{"formula": "Cs6OCl4", "sg": "R-3c", "case": "electrons as charge carriers", "xc": "r2SCAN with spin–orbit coupling", "Seebeck coefficient at 900 K and a carrier concentration of 1e+18 cm⁻³ [μV K⁻¹]": -527, "Seebeck coefficient at 900 K and a carrier concentration of 1e+19 cm⁻³ [μV K⁻¹]": -331, "Seebeck coefficient at 900 K and a carrier concentration of 1e+20 cm⁻³ [μV K⁻¹]": -149}
{"formula": "AgP3Se6", "sg": "C2", "case": "holes", "xc": "HSE06 with spin–orbit coupling", "Seebeck coefficient at 900 K and a carrier concentration of 1e+18 cm⁻³ [μV K⁻¹]": 609, "Seebeck coefficient at 900 K and a carrier concentration of 1e+19 cm⁻³ [μV K⁻¹]": 412, "Seebeck coefficient at 900 K and a carrier concentration of 1e+20 cm⁻³ [μV K⁻¹]": 226, "Seebeck coefficient at 900 K and a carrier concentration of 1e+21 cm⁻³ [μV K⁻¹]": 88}
{"formula": "RhTeCl", "sg": "C2/m", "case": "electrons", "xc": "r2SCAN with spin–orbit coupling", "remark": "The undoped crystal's own electrons and holes change the coefficient by 10 μV/K or more up to 10¹⁹ per cm³ at 900 K, and the second set's often at heavier doping and lower temperature too. Those values hang on the gap, and on giving electrons and holes the same relaxation time. r2SCAN usually makes a gap too narrow. HSE06 gives these bands a gap of 1.63 eV", "Seebeck coefficient at 900 K and a carrier concentration of 1e+18 cm⁻³ [μV K⁻¹]": -391, "Seebeck coefficient at 900 K and a carrier concentration of 1e+19 cm⁻³ [μV K⁻¹]": -532, "Seebeck coefficient at 900 K and a carrier concentration of 1e+20 cm⁻³ [μV K⁻¹]": -358, "Seebeck coefficient at 900 K and a carrier concentration of 1e+21 cm⁻³ [μV K⁻¹]": -171}
{"formula": "AgGaTe2 (silver gallium ditelluride)", "sg": "P-4m2", "case": "holes", "xc": "HSE06 with spin–orbit coupling", "Seebeck coefficient at 900 K and a carrier concentration of 1e+18 cm⁻³ [μV K⁻¹]": -103, "Seebeck coefficient at 900 K and a carrier concentration of 1e+19 cm⁻³ [μV K⁻¹]": 281, "Seebeck coefficient at 900 K and a carrier concentration of 1e+20 cm⁻³ [μV K⁻¹]": 223, "Seebeck coefficient at 900 K and a carrier concentration of 1e+21 cm⁻³ [μV K⁻¹]": 104}
{"formula": "MgCd4Se5", "sg": "R3m", "case": "holes", "xc": "r2SCAN with spin–orbit coupling", "Seebeck coefficient at 900 K and a carrier concentration of 1e+18 cm⁻³ [μV K⁻¹]": 656, "Seebeck coefficient at 900 K and a carrier concentration of 1e+19 cm⁻³ [μV K⁻¹]": 461, "Seebeck coefficient at 900 K and a carrier concentration of 1e+20 cm⁻³ [μV K⁻¹]": 274, "Seebeck coefficient at 900 K and a carrier concentration of 1e+21 cm⁻³ [μV K⁻¹]": 130}
{"formula": "SnSbBS4", "sg": "P21", "case": "holes", "xc": "r2SCAN with spin–orbit coupling", "Seebeck coefficient at 900 K and a carrier concentration of 1e+18 cm⁻³ [μV K⁻¹]": 705, "Seebeck coefficient at 900 K and a carrier concentration of 1e+19 cm⁻³ [μV K⁻¹]": 506, "Seebeck coefficient at 900 K and a carrier concentration of 1e+20 cm⁻³ [μV K⁻¹]": 308, "Seebeck coefficient at 900 K and a carrier concentration of 1e+21 cm⁻³ [μV K⁻¹]": 116}
{"formula": "chalcopyrite silver aluminium telluride", "case": "holes", "xc": "HSE06 with spin–orbit coupling", "Seebeck coefficient at 900 K and a carrier concentration of 1e+18 cm⁻³ [μV K⁻¹]": 633, "Seebeck coefficient at 900 K and a carrier concentration of 1e+19 cm⁻³ [μV K⁻¹]": 436, "Seebeck coefficient at 900 K and a carrier concentration of 1e+20 cm⁻³ [μV K⁻¹]": 251, "Seebeck coefficient at 900 K and a carrier concentration of 1e+21 cm⁻³ [μV K⁻¹]": 103}
{"formula": "C6H12Cl2GeSe2", "sg": "Cmc21", "case": "electrons", "xc": "r2SCAN with spin–orbit coupling", "Seebeck coefficient at 900 K and a carrier concentration of 1e+18 cm⁻³ [μV K⁻¹]": -737, "Seebeck coefficient at 900 K and a carrier concentration of 1e+19 cm⁻³ [μV K⁻¹]": -538, "Seebeck coefficient at 900 K and a carrier concentration of 1e+20 cm⁻³ [μV K⁻¹]": -340, "Seebeck coefficient at 900 K and a carrier concentration of 1e+21 cm⁻³ [μV K⁻¹]": -147}
{"formula": "Cu2InGaTe4", "sg": "I-4", "case": "holes", "xc": "r2SCAN with spin–orbit coupling", "remark": "The undoped crystal's own electrons and holes change the coefficient by 10 μV/K or more up to 10¹⁸ per cm³ at 600 K and up to 10¹⁹ at 900 K, and the second set's often at heavier doping and lower temperature too. Those values, of which some even have their sign reversed, hang on the gap, and on giving electrons and holes the same relaxation time. r2SCAN usually makes a gap too narrow. HSE06 gives these bands a gap of 1.00 eV", "Seebeck coefficient at 900 K and a carrier concentration of 1e+18 cm⁻³ [μV K⁻¹]": -20, "Seebeck coefficient at 900 K and a carrier concentration of 1e+19 cm⁻³ [μV K⁻¹]": 368, "Seebeck coefficient at 900 K and a carrier concentration of 1e+20 cm⁻³ [μV K⁻¹]": 225, "Seebeck coefficient at 900 K and a carrier concentration of 1e+21 cm⁻³ [μV K⁻¹]": 97}
{"formula": "LiSr3TaO6", "sg": "R-3c", "case": "holes", "xc": "r2SCAN with spin–orbit coupling", "Seebeck coefficient at 900 K and a carrier concentration of 1e+18 cm⁻³ [μV K⁻¹]": 850, "Seebeck coefficient at 900 K and a carrier concentration of 1e+19 cm⁻³ [μV K⁻¹]": 652, "Seebeck coefficient at 900 K and a carrier concentration of 1e+20 cm⁻³ [μV K⁻¹]": 453, "Seebeck coefficient at 900 K and a carrier concentration of 1e+21 cm⁻³ [μV K⁻¹]": 257}
{"formula": "Sr5Bi3F", "sg": "I4/mcm", "case": "electrons as charge carriers", "xc": "HSE06 with spin–orbit coupling", "Seebeck coefficient at 900 K and a carrier concentration of 1e+18 cm⁻³ [μV K⁻¹]": 6, "Seebeck coefficient at 900 K and a carrier concentration of 1e+19 cm⁻³ [μV K⁻¹]": -78, "Seebeck coefficient at 900 K and a carrier concentration of 1e+20 cm⁻³ [μV K⁻¹]": -158}
{"formula": "BaIn2O4", "sg": "P21/m", "case": "electrons as charge carriers", "xc": "r2SCAN with spin–orbit coupling", "Seebeck coefficient at 900 K and a carrier concentration of 1e+18 cm⁻³ [μV K⁻¹]": -500, "Seebeck coefficient at 900 K and a carrier concentration of 1e+19 cm⁻³ [μV K⁻¹]": -304, "Seebeck coefficient at 900 K and a carrier concentration of 1e+20 cm⁻³ [μV K⁻¹]": -130}
{"formula": "Ga3AlSb4", "sg": "P-43m", "case": "electrons", "xc": "HSE06 with spin–orbit coupling", "Seebeck coefficient at 900 K and a carrier concentration of 1e+18 cm⁻³ [μV K⁻¹]": -520, "Seebeck coefficient at 900 K and a carrier concentration of 1e+19 cm⁻³ [μV K⁻¹]": -355, "Seebeck coefficient at 900 K and a carrier concentration of 1e+20 cm⁻³ [μV K⁻¹]": -186, "Seebeck coefficient at 900 K and a carrier concentration of 1e+21 cm⁻³ [μV K⁻¹]": -94}
{"formula": "beta-Y2Si2O7", "sg": "C2/m", "case": "electrons", "xc": "HSE06 with spin–orbit coupling", "Seebeck coefficient at 900 K and a carrier concentration of 1e+18 cm⁻³ [μV K⁻¹]": -560, "Seebeck coefficient at 900 K and a carrier concentration of 1e+19 cm⁻³ [μV K⁻¹]": -363, "Seebeck coefficient at 900 K and a carrier concentration of 1e+20 cm⁻³ [μV K⁻¹]": -180, "Seebeck coefficient at 900 K and a carrier concentration of 1e+21 cm⁻³ [μV K⁻¹]": -71}
{"formula": "Ba2ZnSbP", "sg": "P21/m", "case": "holes", "xc": "r2SCAN with spin–orbit coupling", "remark": "The undoped crystal's own electrons and holes change the coefficient by 10 μV/K or more up to 10¹⁸ per cm³ at 600 K and up to 10¹⁹ at 900 K, and the second set's often at heavier doping and lower temperature too. Those values hang on the gap, and on giving electrons and holes the same relaxation time. r2SCAN usually makes a gap too narrow. HSE06 gives these bands a gap of 0.92 eV", "Seebeck coefficient at 900 K and a carrier concentration of 1e+18 cm⁻³ [μV K⁻¹]": 198, "Seebeck coefficient at 900 K and a carrier concentration of 1e+19 cm⁻³ [μV K⁻¹]": 323, "Seebeck coefficient at 900 K and a carrier concentration of 1e+20 cm⁻³ [μV K⁻¹]": 167, "Seebeck coefficient at 900 K and a carrier concentration of 1e+21 cm⁻³ [μV K⁻¹]": 23}
{"formula": "Tb2Ti2O7", "sg": "Fd-3m", "case": "electrons", "xc": "r2SCAN with spin–orbit coupling", "Seebeck coefficient at 900 K and a carrier concentration of 1e+18 cm⁻³ [μV K⁻¹]": -822, "Seebeck coefficient at 900 K and a carrier concentration of 1e+19 cm⁻³ [μV K⁻¹]": -624, "Seebeck coefficient at 900 K and a carrier concentration of 1e+20 cm⁻³ [μV K⁻¹]": -428, "Seebeck coefficient at 900 K and a carrier concentration of 1e+21 cm⁻³ [μV K⁻¹]": -244}
{"formula": "BiRhSe", "sg": "P213", "case": "holes", "xc": "HSE06 with spin–orbit coupling", "Seebeck coefficient at 900 K and a carrier concentration of 1e+18 cm⁻³ [μV K⁻¹]": 142, "Seebeck coefficient at 900 K and a carrier concentration of 1e+19 cm⁻³ [μV K⁻¹]": 266, "Seebeck coefficient at 900 K and a carrier concentration of 1e+20 cm⁻³ [μV K⁻¹]": 275, "Seebeck coefficient at 900 K and a carrier concentration of 1e+21 cm⁻³ [μV K⁻¹]": 112}
{"formula": "BiInTe3", "sg": "P21/m", "case": "holes", "xc": "HSE06 with spin–orbit coupling", "Seebeck coefficient at 900 K and a carrier concentration of 1e+18 cm⁻³ [μV K⁻¹]": -74, "Seebeck coefficient at 900 K and a carrier concentration of 1e+19 cm⁻³ [μV K⁻¹]": -30, "Seebeck coefficient at 900 K and a carrier concentration of 1e+20 cm⁻³ [μV K⁻¹]": 200, "Seebeck coefficient at 900 K and a carrier concentration of 1e+21 cm⁻³ [μV K⁻¹]": 112}
{"formula": "RbCu2VS4", "sg": "Ama2", "case": "holes", "xc": "r2SCAN with spin–orbit coupling", "remark": "The undoped crystal's own electrons and holes change the coefficient by 10 μV/K or more up to 10¹⁸ per cm³ at 900 K, and the second set's often at heavier doping and lower temperature too. Those values hang on the gap, and on giving electrons and holes the same relaxation time. r2SCAN usually makes a gap too narrow. HSE06 gives these bands a gap of 2.13 eV", "Seebeck coefficient at 900 K and a carrier concentration of 1e+18 cm⁻³ [μV K⁻¹]": 709, "Seebeck coefficient at 900 K and a carrier concentration of 1e+19 cm⁻³ [μV K⁻¹]": 597, "Seebeck coefficient at 900 K and a carrier concentration of 1e+20 cm⁻³ [μV K⁻¹]": 400, "Seebeck coefficient at 900 K and a carrier concentration of 1e+21 cm⁻³ [μV K⁻¹]": 203}
{"formula": "DyP", "sg": "Fm-3m", "case": "electrons", "xc": "r2SCAN with spin–orbit coupling", "remark": "The undoped crystal's own electrons and holes change the coefficient by 10 μV/K or more up to 10²⁰ per cm³ at 300 K, up to 10²⁰ at 600 K and up to 10²¹ at 900 K, and the second set's often at heavier doping and lower temperature too. Those values hang on the overlap, and on giving electrons and holes the same relaxation time. r2SCAN can close a real gap. In the DFT code and without spin-orbit coupling, HSE06 gives these bands no gap", "Seebeck coefficient at 900 K and a carrier concentration of 1e+18 cm⁻³ [μV K⁻¹]": -12, "Seebeck coefficient at 900 K and a carrier concentration of 1e+19 cm⁻³ [μV K⁻¹]": -13, "Seebeck coefficient at 900 K and a carrier concentration of 1e+20 cm⁻³ [μV K⁻¹]": -16, "Seebeck coefficient at 900 K and a carrier concentration of 1e+21 cm⁻³ [μV K⁻¹]": -38}
{"formula": "anti-K2NiF4-type Sr4P2O", "case": "electrons as charge carriers", "xc": "HSE06 with spin–orbit coupling", "Seebeck coefficient at 900 K and a carrier concentration of 1e+18 cm⁻³ [μV K⁻¹]": -507, "Seebeck coefficient at 900 K and a carrier concentration of 1e+19 cm⁻³ [μV K⁻¹]": -311, "Seebeck coefficient at 900 K and a carrier concentration of 1e+20 cm⁻³ [μV K⁻¹]": -137}
{"formula": "WSeS", "sg": "P-6m2", "case": "electrons", "xc": "r2SCAN with spin–orbit coupling", "remark": "The undoped crystal's own electrons and holes change the coefficient by 10 μV/K or more up to 10¹⁹ per cm³ at 900 K, and the second set's often at heavier doping and lower temperature too. Those values hang on the gap, and on giving electrons and holes the same relaxation time. r2SCAN usually makes a gap too narrow. HSE06 gives these bands a gap of 0.98 eV", "Seebeck coefficient at 900 K and a carrier concentration of 1e+18 cm⁻³ [μV K⁻¹]": -265, "Seebeck coefficient at 900 K and a carrier concentration of 1e+19 cm⁻³ [μV K⁻¹]": -409, "Seebeck coefficient at 900 K and a carrier concentration of 1e+20 cm⁻³ [μV K⁻¹]": -234, "Seebeck coefficient at 900 K and a carrier concentration of 1e+21 cm⁻³ [μV K⁻¹]": -102}
{"formula": "Ag2InGaSe4", "sg": "I-4", "case": "electrons", "xc": "HSE06 with spin–orbit coupling", "Seebeck coefficient at 900 K and a carrier concentration of 1e+18 cm⁻³ [μV K⁻¹]": -366, "Seebeck coefficient at 900 K and a carrier concentration of 1e+19 cm⁻³ [μV K⁻¹]": -183, "Seebeck coefficient at 900 K and a carrier concentration of 1e+20 cm⁻³ [μV K⁻¹]": -64}
{"formula": "Ba2RuH6", "sg": "Fm-3m", "case": "electrons as charge carriers", "xc": "r2SCAN with spin–orbit coupling", "Seebeck coefficient at 900 K and a carrier concentration of 1e+18 cm⁻³ [μV K⁻¹]": -774, "Seebeck coefficient at 900 K and a carrier concentration of 1e+19 cm⁻³ [μV K⁻¹]": -576, "Seebeck coefficient at 900 K and a carrier concentration of 1e+20 cm⁻³ [μV K⁻¹]": -378, "Seebeck coefficient at 900 K and a carrier concentration of 1e+21 cm⁻³ [μV K⁻¹]": -179}
{"formula": "NbOF3 (niobium oxide trifluoride)", "sg": "Cmcm", "case": "holes", "xc": "r2SCAN with spin–orbit coupling", "Seebeck coefficient at 900 K and a carrier concentration of 1e+18 cm⁻³ [μV K⁻¹]": 768, "Seebeck coefficient at 900 K and a carrier concentration of 1e+19 cm⁻³ [μV K⁻¹]": 570, "Seebeck coefficient at 900 K and a carrier concentration of 1e+20 cm⁻³ [μV K⁻¹]": 372, "Seebeck coefficient at 900 K and a carrier concentration of 1e+21 cm⁻³ [μV K⁻¹]": 175}
{"formula": "C2H3KN8O2", "sg": "P-1", "case": "holes", "xc": "HSE06 with spin–orbit coupling", "remark": "The holes are so heavy that they may hop rather than move in bands, which the calculation assumes", "Seebeck coefficient at 900 K and a carrier concentration of 1e+18 cm⁻³ [μV K⁻¹]": 767, "Seebeck coefficient at 900 K and a carrier concentration of 1e+19 cm⁻³ [μV K⁻¹]": 568, "Seebeck coefficient at 900 K and a carrier concentration of 1e+20 cm⁻³ [μV K⁻¹]": 369, "Seebeck coefficient at 900 K and a carrier concentration of 1e+21 cm⁻³ [μV K⁻¹]": 167}
{"formula": "BiCdS2Br", "sg": "C2/m", "case": "holes", "xc": "r2SCAN with spin–orbit coupling", "Seebeck coefficient at 900 K and a carrier concentration of 1e+18 cm⁻³ [μV K⁻¹]": 774, "Seebeck coefficient at 900 K and a carrier concentration of 1e+19 cm⁻³ [μV K⁻¹]": 576, "Seebeck coefficient at 900 K and a carrier concentration of 1e+20 cm⁻³ [μV K⁻¹]": 379, "Seebeck coefficient at 900 K and a carrier concentration of 1e+21 cm⁻³ [μV K⁻¹]": 191}
{"formula": "ordered In0.125Ga0.875As", "sg": "F-43m", "case": "holes", "xc": "HSE06 with spin–orbit coupling", "Seebeck coefficient at 900 K and a carrier concentration of 1e+18 cm⁻³ [μV K⁻¹]": 615, "Seebeck coefficient at 900 K and a carrier concentration of 1e+19 cm⁻³ [μV K⁻¹]": 423, "Seebeck coefficient at 900 K and a carrier concentration of 1e+20 cm⁻³ [μV K⁻¹]": 238, "Seebeck coefficient at 900 K and a carrier concentration of 1e+21 cm⁻³ [μV K⁻¹]": 99}
{"formula": "orthorhombic lead difluoride", "case": "electrons as charge carriers", "xc": "r2SCAN with spin–orbit coupling", "Seebeck coefficient at 900 K and a carrier concentration of 1e+18 cm⁻³ [μV K⁻¹]": -771, "Seebeck coefficient at 900 K and a carrier concentration of 1e+19 cm⁻³ [μV K⁻¹]": -573, "Seebeck coefficient at 900 K and a carrier concentration of 1e+20 cm⁻³ [μV K⁻¹]": -378, "Seebeck coefficient at 900 K and a carrier concentration of 1e+21 cm⁻³ [μV K⁻¹]": -199}
{"formula": "BaCaAg2P2", "sg": "P-3m1", "case": "electrons as charge carriers", "xc": "HSE06 with spin–orbit coupling", "Seebeck coefficient at 900 K and a carrier concentration of 1e+18 cm⁻³ [μV K⁻¹]": 97, "Seebeck coefficient at 900 K and a carrier concentration of 1e+19 cm⁻³ [μV K⁻¹]": -343, "Seebeck coefficient at 900 K and a carrier concentration of 1e+20 cm⁻³ [μV K⁻¹]": -305, "Seebeck coefficient at 900 K and a carrier concentration of 1e+21 cm⁻³ [μV K⁻¹]": -129}
{"formula": "Sr7Zr(BO3)6", "sg": "R-3", "case": "holes", "xc": "r2SCAN with spin–orbit coupling", "remark": "The holes are so heavy that they may hop rather than move in bands, which the calculation assumes", "Seebeck coefficient at 900 K and a carrier concentration of 1e+18 cm⁻³ [μV K⁻¹]": 847, "Seebeck coefficient at 900 K and a carrier concentration of 1e+19 cm⁻³ [μV K⁻¹]": 649, "Seebeck coefficient at 900 K and a carrier concentration of 1e+20 cm⁻³ [μV K⁻¹]": 451, "Seebeck coefficient at 900 K and a carrier concentration of 1e+21 cm⁻³ [μV K⁻¹]": 252}
{"formula": "CaCuScTe3", "sg": "P21/m", "case": "electrons", "xc": "HSE06 with spin–orbit coupling", "Seebeck coefficient at 900 K and a carrier concentration of 1e+18 cm⁻³ [μV K⁻¹]": -258, "Seebeck coefficient at 900 K and a carrier concentration of 1e+19 cm⁻³ [μV K⁻¹]": -362, "Seebeck coefficient at 900 K and a carrier concentration of 1e+20 cm⁻³ [μV K⁻¹]": -177, "Seebeck coefficient at 900 K and a carrier concentration of 1e+21 cm⁻³ [μV K⁻¹]": -56}